Calculations on the reaction Mo((CH3)3CN)2(N(CH3)2)2* → Mo((CH3)3CN)2(N(CH3)2)* + N(CH3)2* on Mo(110) precovered with 3.4 N(CH3)2 per nm² (1.75 nm² cell) with harmonic transition-state theory on optB88-vdW//rev-vdW-DF2 (remark: the same calculation in rev-vdW-DF2 missed its lab check on clean surfaces' barriers; may be too fast, as any rise to the separated fragments isn't counted) yield a log10 of the forward rate constant in s⁻¹ at 200 °C of -5.6, a log10 of the forward rate constant in s⁻¹ at 300 °C of -3.5, a log10 of the forward rate constant in s⁻¹ at 400 °C of -2.1 and a log10 of the reactive uptake coefficient at 300 °C, excluding site blocking by the layer of -15.2.